DFT results

LiLa2HO3 (space group Immm, No. 71) was studied in G0W0 from r²SCAN (with r²SCAN's spin-orbit coupling added), where its computed G0W0+SOC direct band gap equals 4.64 eV and its computed Eg,dir − Eg (G0W0+SOC) equals 0.77 eV.
CsBrCl2 (space group R-3m, No. 166) was studied in G0W0 from r²SCAN (with r²SCAN's spin-orbit coupling added), where its computed G0W0+SOC direct band gap equals 5.39 eV and its computed Eg,dir − Eg (G0W0+SOC) equals 0.26 eV.
NaVO2(OH)2 (space group Fdd2, No. 43) was studied in G0W0 from r²SCAN, where its computed G0W0+SOC direct band gap equals 6.66 eV and its computed Eg,dir − Eg (G0W0+SOC) equals 0.00 eV.
SbSiSe3 (space group R-3, No. 148) was studied in G0W0 from r²SCAN (with r²SCAN's spin-orbit coupling added), where its computed G0W0+SOC direct band gap equals 1.10 eV and its computed Eg,dir − Eg (G0W0+SOC) equals 0.00 eV.
Li2CN2 (space group I4/mmm, No. 139) was studied in G0W0 from r²SCAN, where its computed G0W0+SOC direct band gap equals 6.39 eV and its computed Eg,dir − Eg (G0W0+SOC) equals 0.00 eV.
Li2SiS3 (space group Cmc21) was studied in G0W0 from r²SCAN (without spin-orbit coupling, for such light atoms), where its computed G0W0+SOC direct band gap equals 5.36 eV and its computed Eg,dir − Eg (G0W0+SOC) equals 0.21 eV.
BN (space group P-6m2, No. 187) was studied in G0W0 from r²SCAN (without spin-orbit coupling, for such light atoms), where its computed G0W0+SOC direct band gap equals 6.70 eV and its computed Eg,dir − Eg (G0W0+SOC) equals 0.61 eV.
CsTl7(TeO3)4 (space group P1) was studied in G0W0 from r²SCAN (with r²SCAN's spin-orbit coupling added), where its computed G0W0+SOC direct band gap equals 3.89 eV and its computed Eg,dir − Eg (G0W0+SOC) equals 0.02 eV.
Within G0W0 from r²SCAN (without spin-orbit coupling, for such light atoms), NaLi2PH2 (space group Pmc21) is found to have a computed G0W0+SOC direct band gap of 4.27 eV and a computed Eg,dir − Eg (G0W0+SOC) of 0.21 eV.
Within G0W0 from r²SCAN, half-Heusler LiMgP (space group F-43m, No. 216) is found to have a computed G0W0+SOC direct band gap of 3.86 eV and a computed Eg,dir − Eg (G0W0+SOC) of 1.13 eV.
Within G0W0 from r²SCAN (with r²SCAN's spin-orbit coupling added), CsRbBr5Cl (space group R3m, No. 160) is found to have a computed G0W0+SOC direct band gap of 4.61 eV and a computed Eg,dir − Eg (G0W0+SOC) of 0.24 eV.
HgWO4 (space group C2/c, No. 15) was studied in G0W0 from r²SCAN (with r²SCAN's spin-orbit coupling added), where its computed G0W0+SOC direct band gap equals 4.38 eV and its computed Eg,dir − Eg (G0W0+SOC) equals 0.28 eV.